Computed values

Crystal  Space group  Functional  Result
K2Cs2B10O17  C2/c, monoclinic  r2SCAN  energy above hull 1 meV/atom; cohesive energy 6.24 eV/atom; density 2.89 g/cm³
B2 IrTi  -  r2SCAN  wavelength (dip in reflectance) 700 nm; reflectance (dip in reflectance) 41 %
In4Cu3Sr8N5  Immm, orthorhombic  r2SCAN  electrons per atom (filled shells, Cu 3d) 9.5; band centre from the Fermi level (filled shells, Cu 3d) -3.17 eV; electrons per atom (filled shells, In 5s) 1.4; band centre from the Fermi level (filled shells, In 5s) -4.90 eV; electrons per atom (filled shells, In 5p) 2.3; band centre from the Fermi level (filled shells, In 5p) -2.24 eV
C18H16O3  P21  r²SCAN+rVV10  theoretical least direct gap 2.01 eV
Sr2BiRhO6  C2/m  r2SCAN  formation energy -1.89 eV per atom
BiBa4Te2Br  I4/mmm, tetragonal  r²SCAN+rVV10 shifted to the HSE06 gap  theoretical onset above band gap 0.06 eV; onset of direct absorption at 10 per μm 2.23 eV; direct absorption at 589 nm 8.9 per μm; efficiency of an ideal solar cell 0.5 μm thick by direct absorption 29.2 %
Ga2PdY2  P4/mbm, tetragonal  r2SCAN  field gradient Vzz (Ga) -5.41 ×10²¹ V/m²; field gradient's asymmetry (Ga) 0.05; quadrupole coupling size (Ga) 22.4 MHz; highest NQR line (Ga) 11.2 MHz
RhNiLaGe2  I-4m2, tetragonal  r2SCAN  plasma frequency 4.28 eV; rms Fermi velocity 4.98 ×10⁵ m/s; resistivity times mean free path 14.4 ×10⁻¹⁶ Ω m²; lowest plasma frequency 3.68 eV; highest plasma frequency 5.30 eV; resistivity times mean free path along best axis 10.3 ×10⁻¹⁶ Ω m²
YbNdS3  Cmcm, orthorhombic  r2SCAN  volume 23.3 Å³ per atom
BiCuHf2  P21/m, monoclinic  r2SCAN  interband ε2 (3 eV) 14; interband ε2 (5 eV) 12
RhLaSi3  I4mm, tetragonal  r2SCAN  field gradient Vzz (La) 3.05 ×10²¹ V/m²; field gradient's asymmetry (La) 0.00; quadrupole coupling size (La) 15.2 MHz; highest NQR line (La) 3.26 MHz; field gradient Vzz (Rh) -3.57 ×10²¹ V/m²; field gradient's asymmetry (Rh) 0.00
ZrHfSb  I4/mmm, tetragonal  r2SCAN  resistivity times mean free path along worst axis 25.4 ×10⁻¹⁶ Ω m²
Ta3GeB  Cmcm, orthorhombic  r2SCAN  unscreened plasma energy of free electrons 2.95 eV; least unscreened plasma energy over polarisations 2.79 eV; lowest plasmon 20.98 eV; sunlight absorbed by an opaque piece 45 %; daylight through a 10 nm film 24 %; width of hyperbolic range 0.00 eV
ordered Ca3SbAs0.5P0.5  P21/c, monoclinic  r²SCAN+rVV10  shear modulus 21.3 GPa; Young's modulus 54.5 GPa; Poisson ratio 0.28; density 3.16 g/cm³; hydrostatic bulk modulus 41.0 GPa; universal anisotropy index 0.16
LaPt3B  Imma  r2SCAN  colour CIELAB (L*) 76; colour CIELAB (a*) 2; colour CIELAB (b*) -1; colour CIELAB (C*) 2
TlFr3Cl4  P2/c, monoclinic  r²SCAN+rVV10  formation energy -1.95 eV per atom